Calculated properties

* Mn_4 cluster on Ru(0001) fully covered with H occupying the fcc hollow sites, lowest-energy structure lying parallel to the surface: r2SCAN+rVV10 shortest Mn-Mn distance within the cluster 2.62 Å, shortest distance to a surface H atom 1.97 Å, net Bader charge on the cluster 2.19 e, net Hirshfeld spin moment on the cluster 0.3 μB, adhesion energy against the free cluster frozen in this shape (positive if bound) 8.56 eV
* Mn_n cluster (n = 5) on a clean wurtzite ZnO(10-10) slab, lowest-energy structure lying parallel to the surface: r2SCAN+rVV10 (remark: the flat form isn't level) shortest Mn-Mn distance within the cluster 2.62 Å, shortest distance to a surface O atom 1.92 Å, net Bader charge on the cluster 2.22 e, net Hirshfeld spin moment on the cluster 4.6 μB, adhesion energy against the free cluster frozen in this shape (positive if bound) 9.06 eV
* adsorbed Mn cluster of size n = 5 on Cu(100), lowest-energy structure lying parallel to the surface: r2SCAN+rVV10 shortest Mn-Mn distance within the cluster 2.65 Å, shortest distance to a surface Cu atom 2.46 Å, net Bader charge on the cluster 1.88 e, net Hirshfeld spin moment on the cluster 4.8 μB, adhesion energy against the free cluster frozen in this shape (positive if bound) 11.47 eV
* adsorbed Mn cluster of size n = 4 on Ti(0001), energetically preferred 3D or upright adsorption geometry: DFT-PBEsol (remark: the program warned about an electronic state; the slab's magnetism may be an artefact; its magnetic state differs between methods) shortest Mn-Mn distance within the cluster 2.34 Å, shortest distance to a surface Ti atom 2.35 Å, net Hirshfeld spin moment on the cluster 3.5 μB, adhesion energy against the free cluster frozen in this shape (positive if bound) 9.30 eV